DFT results

We ran DFT-r2SCAN on a Zn atom (bonded to 4 O; 3.90 Å from the defect) at an O vacancy (charge 0; the missing O was bonded to 4 Zn; nearest metals Zn at 1.5 Å, Zn at 1.5 Å, Zn at 1.9 Å, Zn at 2.4 Å and Zn at 3.4 Å) in Ga-Zn-O in the amorphous phase (Ga:Zn at. ratio 1:5) (remark: not checked against measurements; a learned potential made the glass; with the core hole its sign may differ) and found that its initial-state contribution to the Zn 1s binding energy shift from the average over Zn atoms in the defect-free film is 0.06 eV and its defect-induced initial-state shift in the Zn 1s binding energy of the same atom is 0.02 eV. We ran DFT-r2SCAN on a Zn atom (bonded to 4 O; 3.42 Å from the defect) (the lower in shift of 2 such) at an O vacancy holding one H (charge -1; as H on metal; the missing O was bonded to 4 Zn; nearest metals Zn at 1.8 Å, Zn at 1.8 Å, Zn at 2.0 Å, Zn at 2.1 Å and Zn at 2.9 Å) in In-Zn-O in the amorphous phase (In:Zn at. ratio 1:2) (remark: not checked against measurements; a learned potential made the glass; it may ionize in a larger cell; metals trap two of the electrons, and in HSE06 such forms are almost never as stable as charge +1; without the cell's charged background, about 0.2 eV higher per unit of positive charge; with the core hole its sign may differ) and found that its initial-state contribution to the Zn 1s binding energy shift from the average over Zn atoms in the defect-free film is -0.14 eV and its defect-induced initial-state shift in the Zn 1s binding energy of the same atom is 0.08 eV. We ran DFT-r2SCAN on a Zn atom (bonded to 4 O; 2.87 Å from the defect) at interstitial H (charge -1; as H on metal; nearest metals Ga at 1.7 Å, Zn at 1.7 Å, Ga at 2.6 Å, Zn at 2.9 Å and Zn at 3.3 Å) in amorphous Ga-Zn oxide (Ga:Zn = 1:2) (remark: not checked against measurements; a learned potential made the glass; usually not the lowest form at this charge; without the cell's charged background, about 0.2 eV higher per unit of positive charge; with the core hole its sign may differ) and found that its initial-state contribution to the Zn 1s binding energy shift from the average over Zn atoms in the defect-free film is -0.12 eV and its defect-induced initial-state shift in the Zn 1s binding energy of the same atom is -0.01 eV. We ran DFT-r2SCAN on a Zn atom (bonded to 4 O; 2.34 Å from the defect) at interstitial H (charge -1; as a hydroxyl; nearest metals Zn at 2.3 Å, Zn at 2.4 Å, In at 2.4 Å, Zn at 2.5 Å and Ga at 3.3 Å) in amorphous In-Ga-Zn oxide (In:Ga:Zn = 2:1:2) (remark: not checked against measurements; a learned potential made the glass; it may ionize in a larger cell; metals trap two of the electrons, and in HSE06 such forms are almost never as stable as charge +1; without the cell's charged background, about 0.2 eV higher per unit of positive charge; with the core hole its sign may differ) and found that its initial-state contribution to the Zn 1s binding energy shift from the average over Zn atoms in the defect-free film is -0.08 eV and its defect-induced initial-state shift in the Zn 1s binding energy of the same atom is -0.26 eV. When a Zn atom (bonded to 3 O; to 4 O without the defect; 2.53 Å from the defect) at interstitial H (charge -1; as a hydroxyl; nearest metals Zn at 2.5 Å, In at 2.6 Å, In at 2.8 Å, Zn at 2.8 Å and In at 3.5 Å) in In-Zn-O in the amorphous phase (In:Zn at. ratio 1:1) is calculated with DFT-r2SCAN (remark: not checked against measurements; a learned potential made the glass; it may ionize in a larger cell; metals trap two of the electrons, and in HSE06 such forms are almost never as stable as charge +1; includes a lasting rearrangement of the glass; without the cell's charged background, about 0.2 eV higher per unit of positive charge; with the core hole its sign may differ), the initial-state contribution to the Zn 1s binding energy shift from the average over Zn atoms in the defect-free film is 0.69 eV and the defect-induced initial-state shift in the Zn 1s binding energy of the same atom is 0.98 eV. We ran DFT-r2SCAN on a Zn atom (bonded to 4 O; 3.79 Å from the defect) at an O vacancy holding two H (charge +2; as one H on metal and a hydroxyl; the missing O was bonded to 1 In, 1 Ga and 2 Zn; nearest metals Ga at 1.9 Å, Zn at 2.0 Å, In at 2.6 Å, Ga at 3.3 Å and Zn at 3.5 Å) in a-InGaZnO (In:Ga:Zn = 1:1:4) (remark: not checked against measurements; a learned potential made the glass; the structure isn't a minimum in HSE06; without the cell's charged background, about 0.2 eV higher per unit of positive charge; with the core hole its sign may differ) and found that its initial-state contribution to the Zn 1s binding energy shift from the average over Zn atoms in the defect-free film is 0.20 eV and its defect-induced initial-state shift in the Zn 1s binding energy of the same atom is -0.02 eV. When a Zn atom (bonded to 4 O; 3.61 Å from the defect) (the lower in shift of 2 such) at an O vacancy (charge 0; the missing O was bonded to 1 In and 3 Zn; nearest metals Zn at 1.9 Å, In at 2.2 Å, Zn at 2.3 Å, Zn at 2.3 Å and In at 3.3 Å) in In-Zn-O in the amorphous phase (In:Zn at. ratio 2:1) is calculated with DFT-r2SCAN (remark: not checked against measurements; a learned potential made the glass; includes a lasting rearrangement of the glass; with the core hole its sign may differ), the initial-state contribution to the Zn 1s binding energy shift from the average over Zn atoms in the defect-free film is 0.01 eV and the defect-induced initial-state shift in the Zn 1s binding energy of the same atom is -0.07 eV. When a Zn atom (bonded to 4 O; 3.96 Å from the defect) at an O vacancy (charge 0; the missing O was bonded to 1 Ga and 3 Zn; nearest metals Ga at 1.4 Å, Zn at 1.7 Å, Zn at 1.7 Å, Zn at 2.3 Å and Zn at 3.3 Å) in amorphous In-Ga-Zn oxide (In:Ga:Zn = 1:1:2) is calculated with DFT-r2SCAN (remark: not checked against measurements; a learned potential made the glass; with the core hole its sign may differ), the initial-state contribution to the Zn 1s binding energy shift from the average over Zn atoms in the defect-free film is -0.22 eV and the defect-induced initial-state shift in the Zn 1s binding energy of the same atom is 0.01 eV.